According to RPBE//rev-vdW-DF2, Mo(111) slab with a CH3C adsorbate layer (periodic surface cell of 1.2 square nanometres) has an average formation energy per adsorbate with respect to CH4 and H2 gases, 0.8 adsorbates/nm² of 1.92 eV, an average formation energy per adsorbate with respect to CH4 and H2 gases, 1.7 adsorbates/nm² of 1.78 eV, an average formation energy per adsorbate with respect to CH4 and H2 gases, 3.3 adsorbates/nm² of 1.78 eV, an average formation energy per adsorbate with respect to CH4 and H2 gases, 4.2 adsorbates/nm² of 1.80 eV, an average formation energy per adsorbate with respect to CH4 and H2 gases, 5.8 adsorbates/nm² of 1.83 eV and an average formation energy per adsorbate with respect to CH4 and H2 gases, 6.7 adsorbates/nm² of 2.02 eV. At the rev-vdW-DF2 level, an adlayer of CH3O on Al-terminated Al3Ti(110) (1.4 nm² cell) (remark: not checked against measurements; the surface itself rearranges) shows a coverage-dependent average formation energy per adsorbate, θ = 8.6 nm⁻², relative to CH4, H2O and H2 in the gas phase of -0.21 eV and a coverage-dependent average formation energy per adsorbate, θ = 10.0 nm⁻², relative to CH4, H2O and H2 in the gas phase of -0.18 eV. At the r²SCAN+rVV10//rev-vdW-DF2 level, the SiCl overlayer on NiSi(010) (mixed Ni/Si termination, b < a < c) (periodic surface cell of 1.16 square nanometres) (remark: not checked against measurements; lies above a mixture of thinner and denser layers in rev-vdW-DF2) shows a coverage-dependent average formation energy per adsorbate, θ = 3.5 nm⁻², relative to SiH4, HCl and H2 in the gas phase of -1.97 eV and a coverage-dependent average formation energy per adsorbate, θ = 5.2 nm⁻², relative to SiH4, HCl and H2 in the gas phase of -1.96 eV. At the r²SCAN+rVV10//rev-vdW-DF2 level, an adlayer of atomic H on Si-terminated MnP-type RhSi(011) (axes b < a < c) (1.58 nm² cell) (remark: not checked against measurements) shows an adlayer formation energy per adsorbate at 24.0/nm², with gas-phase H2 as the reference state of 0.01 eV. At the rev-vdW-DF2 level, Pt(111) slab with a HCOO adsorbate layer (periodic surface cell of 1.29 square nanometres) (remark: at best metastable in rev-vdW-DF2; a forced packing, past saturation) shows a coverage-dependent average formation energy per adsorbate, θ = 10.9 nm⁻², relative to H2O, CH4 and H2 in the gas phase of 2.67 eV. According to r²SCAN+rVV10//rev-vdW-DF2, an adlayer of atomic I on Sc/Si-terminated ScSi(010) (axes c < a < b) (1.16 nm² cell) (remark: not checked against measurements; at best metastable in rev-vdW-DF2; a forced packing, past saturation; the program warned about an electronic state) has an adlayer formation energy per adsorbate at 7.7/nm², with gas-phase I2 as the reference state of -1.96 eV. According to optB88-vdW//rev-vdW-DF2, an adlayer of NH2 on Si-terminated NbSi2(10-12) (1.53 nm² cell) (remark: not checked against measurements) has an average formation energy per adsorbate with respect to NH3 and H2 gases, 0.7 adsorbates/nm² of -1.29 eV, an average formation energy per adsorbate with respect to NH3 and H2 gases, 2.0 adsorbates/nm² of -1.24 eV, an average formation energy per adsorbate with respect to NH3 and H2 gases, 3.9 adsorbates/nm² of -1.08 eV and an average formation energy per adsorbate with respect to NH3 and H2 gases, 5.9 adsorbates/nm² of -0.93 eV. At the RPBE//rev-vdW-DF2 level, Ti adatom layer on the Si-terminated (111) face of C54-type TiSi2 (periodic surface cell of 1.36 square nanometres) (remark: not checked against measurements) shows an adsorbate formation energy averaged over the layer, 0.7 nm⁻², taking Ti(s) as the zero of energy for Ti of -0.28 eV, an adsorbate formation energy averaged over the layer, 2.9 nm⁻², taking Ti(s) as the zero of energy for Ti of -0.24 eV and an adsorbate formation energy averaged over the layer, 17.6 nm⁻², taking Ti(s) as the zero of energy for Ti of 0.00 eV. At the RPBE//rev-vdW-DF2 level, atomic O adsorbed on Si-terminated PtSi(011) (axes b < a < c) (periodic surface cell of 1.58 square nanometres) (remark: not checked against measurements) shows an adlayer formation energy per adsorbate at 0.6/nm², with gas-phase O2 as the reference state of -2.47 eV. At the optB88-vdW//rev-vdW-DF2 level, an adlayer of HfCp on Si-terminated HfSi(210) (axes b < c < a) (1.07 nm² cell) (remark: not checked against measurements; lies above a mixture of thinner and denser layers in rev-vdW-DF2) shows a mean energy of formation per adsorbate from Hf(s), CH4(g) and H2(g) at 1.9 per nm² of 4.35 eV. According to r²SCAN+rVV10//rev-vdW-DF2, an adlayer of Cp on Si-terminated IrSi(011) (axes b < a < c) (periodic surface cell of 1.57 square nanometres) (remark: not checked against measurements) has an average formation energy per adsorbate with respect to CH4 and H2 gases, 5.1 adsorbates/nm² of 6.07 eV. According to r²SCAN+rVV10//rev-vdW-DF2, SiH3/RuSi(110), CsCl-type, Ru/Si-terminated surface (periodic surface cell of 0.97 square nanometres) (remark: not checked against measurements; the surface itself rearranges) has an average formation energy per adsorbate with respect to SiH4 and H2 gases, 7.2 adsorbates/nm² of -0.89 eV and an average formation energy per adsorbate with respect to SiH4 and H2 gases, 8.2 adsorbates/nm² of -0.56 eV.